{"formula": "PbSi2C2Sn", "sg": "Imm2", "xc": "PBE", "energy of formation [eV/atom]": 0.24}
{"formula": "C54 TiSi2", "sg": "Fddd", "case": "-3% uniaxial strain along [001]", "xc": "PBE", "density of states within about 0.2 eV of the Fermi level [states/eV per atom]": 0.344, "energy relative to the unstrained cell [meV/atom]": 16.91, "uniaxial stress, positive in tension [GPa]": -12.85}
{"formula": "Tl6VNbO8", "sg": "Amm2", "xc": "PBE", "mean electron mass [m_e]": 0.72}
{"formula": "wurtzite InN", "sg": "P63mc", "xc": "HSE06", "calculated smallest direct gap [eV]": 0.545, "experimental value": "band gap = 0.69 eV"}
{"formula": "Ta3SeI7", "sg": "P63mc", "case": "at 2 GPa", "xc": "B3LYP", "calculated band gap [eV]": 1.71}
{"formula": "Pt-Pd-Fe compound Pt3PdFe3", "sg": "R3", "case": "on the lattice of Co3PdFe3", "xc": "PBEsol", "mean distance to the nearest neighbour [Å]": 2.474, "mean distance from the Pt site to its 12 nearest neighbours [Å]": 2.543}
{"formula": "Eu-Cu-Al compound EuCu3Al7", "sg": "R-3c", "xc": "PBE+U", "volume [Å³/atom]": 17.0}
{"formula": "Zr2Si3C3Sn2", "sg": "P3m1", "case": "on the lattice of Ge2Si3C3Sn2", "xc": "LDA", "density of states within about 0.2 eV of the Fermi level [states/eV per atom]": 0.496}
{"formula": "ordered SrTi0.5Hf0.5O3", "sg": "P4/mmm", "xc": "PBE", "remark": "doubtful", "hole mass (harmonic mean over directions) [m_e]": 1.311}
{"formula": "Ge3Si11", "sg": "R3m", "case": "-1% uniaxial strain along [0001]", "xc": "GFN1-xTB (tight binding)", "volume [Å³/atom]": 22.3}
{"formula": "ordered In0.5Ga0.5N", "sg": "P3m1", "xc": "PBEsol", "remark": "without LO-TO splitting", "top optical phonon [cm-1]": 647}
{"formula": "TiNb2MoN4", "sg": "P3m1", "case": "+1% biaxial strain in the (11-20) plane", "xc": "PBEsol", "density of states within about 0.2 eV of the Fermi level [states/eV per atom]": 0.371, "energy relative to the unstrained cell [meV/atom]": 4.650, "mean in-plane stress, positive in tension [GPa]": 7.023}